## B3N2P (I-4m2, No. 119), (110) in-plane biaxial strain of -1.5%
DFT (PBEsol) results
lowest q = 0 optical phonon frequency ν_opt (minus sign if imaginary): 348.6 cm⁻¹

## W4Nb3 (I4/mmm, No. 139)
optB88-vdW results
theoretical band gap E_g: 0.00 eV